1. amorphous SiO2 with 4.1 OH per nm², bis(tert-butylimido)bis(dimethylamido)molybdenum adsorbed on a full inhibitor layer of trimethoxy(propyl)silane (bound by Si(nPr)(OMe)3 + H* → SiC5H13O2* + CH4O; 2.8 per nm²), 1.45 nm² cell: r²SCAN+rVV10 (remark: not checked against measurements; one patch of a glass that a learned potential made; the slab has a lower form) E_ads of the molecule (negative = bound) -0.82 eV
2. bare Ru(0001), bis(cyclopentadienyl)ruthenium adsorbed on a full inhibitor layer of butanal (bound by butanal → C4H7O* + ½ H2; 3.8 per nm²), 1.57 nm² cell: rev-vdW-DF2//r²SCAN+rVV10 (remark: not checked against measurements) E_ads of the molecule (negative = bound) -0.61 eV